Computed values

- diamond cubic Si [Fd-3m], interstitial Al: DD-RSH-CAM dNN(Al–Si) at q = +2 2.47 Å
- FeSi-type ruthenium monosilicide, Al interstitial defect (Alᵢ): HSE06 dNN(Al–Si) at q = +3 2.25 Å, dNN(Al–Si) at q = +2 2.25 Å, dNN(Al–Si) at q = +1 2.20 Å